{"formula": "orthorhombic MgCrFe2B4 (magnesium chromium iron boride)", "sg": "Pmmm", "xc": "r2SCAN", "remark": "doubtful: it includes the strain energy of another functional's geometry", "E_f [eV per atom]": -0.20}
{"formula": "hexagonal SrSc2HfO6 (strontium scandium hafnium oxide)", "sg": "P-6m2", "xc": "PBEsol", "E_f [eV per atom]": -2.99}
{"formula": "NiAs-type ZrTe", "sg": "P63/mmc", "xc": "OFR2", "E_f [eV per atom]": -0.95}
{"formula": "tetragonal RaCrS2 (radium chromium sulfide)", "sg": "P4/nmm", "case": "in the ferromagnetic phase", "xc": "r2SCAN", "E_f [eV per atom]": -1.62}
{"formula": "ZrCd3", "sg": "Pm-3m", "xc": "MACE-MPA-0 (machine-learned potential)", "E_f [eV per atom]": -0.12}
{"formula": "rhombohedral Ti4C3Pb", "sg": "R-3m", "xc": "PBEsol", "E_f [eV per atom]": -0.79}
{"formula": "cubic intermetallic ScMnIr4", "sg": "F-43m", "xc": "SevenNet-0 (machine-learned potential)", "remark": "not the ground state", "E_f [eV per atom]": -0.28}
{"formula": "monoclinic C6H9GaF3NO", "sg": "P21/c", "xc": "r2SCAN+D4", "remark": "doubtful: it includes the strain energy of another functional's geometry", "E_f [eV per atom]": -0.74}
{"formula": "monoclinic intermetallic TaTiW4", "sg": "C2/m", "xc": "N12", "remark": "doubtful: it includes the strain energy of another functional's geometry", "E_f [eV per atom]": -0.07}
{"formula": "rhombohedral Cd4SnSe2Te3", "sg": "R3m", "xc": "LDA", "remark": "doubtful: it includes the strain energy of another functional's geometry", "E_f [eV per atom]": -0.32}
{"formula": "Mg4PtPd2Ag", "sg": "R-3m", "xc": "vdW-DF3-opt2", "E_f [eV per atom]": -0.64}
{"formula": "rhombohedral intermetallic Ba4Pd2Au", "sg": "R-3m", "xc": "r2SCAN-L", "remark": "doubtful: it includes the strain energy of another functional's geometry", "E_f [eV per atom]": -0.56}